First-principles data

Within r²SCAN, Rb<sub>3</sub>MoO<sub>5</sub>H (C2, #5) is found to have a V/N of 19 Å3/atom.

Hf<sub>2</sub>CO<sub>2</sub> (P-3m1, #164) was studied in r²SCAN, where its V/N equals 12 Å3/atom.